Calculated properties

PBE run on AlInPSb in Pm, germanium substitutional on antimony (next to 3 Al and 1 In), 12.5% Ge doping finished: computed HOMO-LUMO energy gap ΔE_HL = 0.000 eV
r2SCAN+rVV10 run on trigonal elemental selenium in P3₂21, bismuth on a lattice site, 1-in-27 replacement finished: computed HOMO-LUMO energy gap ΔE_HL = 0.000 eV
rev-vdW-DF2 run on Cd₃MgO₆Zn₂ in P3m1, neutral cadmium-on-magnesium antisite defect, 48-atom host supercell finished: computed HOMO-LUMO energy gap ΔE_HL = 0.000 eV
PBE+rVV10L run on MoS₂Se₂W in P3m1, niobium substitutional on tungsten, 1-in-4 replacement finished: computed HOMO-LUMO energy gap ΔE_HL = 0.000 eV
LDA run on BiSbSe₄Sn in R3m, arsenic substitutional on selenium (next to 3 Bi and 3 Sb), 1-in-16 replacement finished: computed HOMO-LUMO energy gap ΔE_HL = 0.000 eV
rev-vdW-DF2 run on Ge₅Si₃Sn₂ in Cm, gallium substitutional on tin (site 1 of 2), 1-in-6 replacement finished: computed HOMO-LUMO energy gap ΔE_HL = 0.000 eV
PBEsol run on O₄SeV in P2₁/c, chlorine substitutional on oxygen (next to 1 Se and 1 V), 3.12% Cl doping finished: computed HOMO-LUMO energy gap ΔE_HL = 0.000 eV
PBE run on As₃Ga₆PSb₂ in Pmm2, tin substitutional on gallium (site 5 of 6), 16.7% Sn doping finished: computed HOMO-LUMO energy gap ΔE_HL = 0.000 eV
r2SCAN+rVV10 run on GeSi in Imm2, antimony substitutional on germanium, 1-in-16 replacement finished: computed HOMO-LUMO energy gap ΔE_HL = 0.000 eV
PBE run on MoSeTe in P-6m2, bismuth substitutional on molybdenum (next to 6 Se), 1-in-8 replacement finished: computed HOMO-LUMO energy gap ΔE_HL = 0.000 eV
LDA run on indium(III) nitride, oxygen substitutional on nitrogen, 1-in-18 replacement finished: computed HOMO-LUMO energy gap ΔE_HL = 0.000 eV
PBEsol run on Sn2Ge5Si in P3m1, In substituting for Sn (next to 1 Ge and 3 Si), 12.5% In finished: computed HOMO-LUMO energy gap ΔE_HL = 0.000 eV